First-principles data

- FeBa₂O₄ (P2₁/c): r2SCAN+U distance to the next valence band of its spin 0.00 eV
- Co₃Cu₄YO₁₂ (Im-3): r2SCAN+U distance to the next valence band of its spin 0.00 eV
- MnKCl₄ (C2/c): r2SCAN+U+rVV10 distance to the next valence band of its spin 0.00 eV
- PuSrBa₂O₆ (P2₁/c): r2SCAN meta-GGA distance to the next valence band of its spin 0.00 eV
- W₃PuK₂O₁₂ (R-3m): r2SCAN meta-GGA distance to the next valence band of its spin 0.23 eV
- NaOsO4 (I41/a): r2SCAN meta-GGA distance to the next valence band of its spin 2.81 eV
- Ga-1212 (GaCu₂PrSr₂O₇): r2SCAN meta-GGA distance to the next valence band of its spin 0.00 eV
- Rh₂MnO₄ (Fd-3m): r2SCAN+U distance to the next valence band of its spin 0.00 eV
- V₃NiZn₂O₈ (C2): r2SCAN+U distance to the next valence band of its spin 0.01 eV
- GdSrLiTe₃ (Cmcm): r2SCAN+rVV10 distance to the next valence band of its spin 0.03 eV
- CoLu₂BaO₅ (Pnma): r2SCAN+U distance to the next valence band of its spin 0.00 eV
- V₃Li₂SbO₈ (R-3m): r2SCAN+U distance to the next valence band of its spin 0.00 eV
- CrGdO₃ (Pnma): r2SCAN+U distance to the next valence band of its spin 0.00 eV
- AgCeFr₂Cl₆ (Fm-3m): r2SCAN+U distance to the next valence band of its spin 1.04 eV, distance to the valence top of the other spin 1.01 eV
- Ta₂Mn₂O₇ (C2/m): r2SCAN+U distance to the next valence band of its spin 0.00 eV
- Na4VO4 (P-1): r2SCAN+U distance to the next valence band of its spin 0.00 eV